Simulation summary

compound, case, method, remark, energy relative to the polar phase at that lattice [meV per formula unit]
bulk tetragonal (P42/nmc) ZrO2, "clamped to the polar phase's lattice in its (100) plane, pseudocubic indices, fourfold axis in the plane along the polar phase's long axis", LDA on r²SCAN+rVV10 geometries, not checked against measurements, 33